HSEsol run on TlVO3 in Pbcm, (010) surface, 21.9 Å film finished: electron affinity (EA) = 3.93 eV
PBE0@PBE run on monoclinic Sr2MgB2O6 in C2/m, (1 0 0)-oriented surface, 3.9 Å film finished: electron affinity (EA) = 0.94 eV
DFT-PBE run on rhombohedral GaBP2 in R3m, (11-20)-oriented surface, 7.0 Å film finished: electron affinity (EA) = 4.46 eV
DFT-PBEsol run on orthorhombic Zn3S2Se in Imm2, (1 0 0)-oriented surface, 5.7 Å film finished: electron affinity (EA) = 3.63 eV